Calculated properties

At the HSE level, a Zn_Al center (site 1 of 2) in Al3Ba2 (space group P-1) (1 in every 18 substituted) shows an electronic density of states near the Fermi level (within about 0.4 eV) of 0.483 states/eV per atom.
According to optB88-vdW, Ag2S3Sc2Se5Ti2 (space group Cm) (remark: doubtful: it includes the strain energy of another functional's geometry) has a ΔH_mix relative to ScAgTiS4 (Imma) and ScAgTiSe4 (Imma) of 6.118 meV atom⁻¹.
According to HSE, the (001) surface of Sr2ZnO3 (space group C2/c) (5.9 Å film) has a conduction band minimum below the vacuum level of 2.0 eV.
At the r²SCAN level, GaLa2Ni2 (space group Cmmm) shows an a of 3.949 Å, a b lattice parameter of 13.93 Å and a unit cell dimension c of 3.910 Å.
At the GGA-PBEsol level, the (010) O3TiZn surface (space group Cmc21) (13.7-Å-thick slab) shows a VBM depth below vacuum of 6.4 eV.
According to SevenNet-l3i5 (machine-learned potential), H substituting for N in Co3N (space group P6322) (1 in 6) has a substitution energy of 0.2 eV.
At the rMS-RPBEl level, a Cu_Mn center in Mn2Rh3Sb (space group P-3m1) (1 in every 12 substituted) (remark: doubtful: it includes the strain energy of another functional's geometry) shows a substitution energy of 0.6 eV.
According to vdW-DF, Al5As4GaN2 (space group Cm) (remark: doubtful: it includes the strain energy of another functional's geometry) has an E_f of -0.5 eV per atom.
At the r²SCAN level, the (10-10) surface of Hf2GaN (space group P63/mmc) (5.5 Å film) shows an electronic density of states near the Fermi level (within about 0.2 eV) of 0.389 states/eV per atom.
At the HISS level, the (11-20) CdHg2Se5Zn2 surface (space group R3m) (8.4-Å-thick slab) shows a conduction band minimum below the vacuum level of 4.2 eV.
According to HSE, the (110) NbO4V surface (space group C2/m) (7.3-Å-thick slab) has a magnetic moment per atom of 0.3 μB per atom.
At the HLE17 level, a Na_Ba^0 center in BaHgNaSb (space group F-43m) (32-atom host supercell) shows a theoretical largest energy gap near the Fermi level of 1.082 eV and a theoretical occupied-unoccupied gap of 0.000 eV.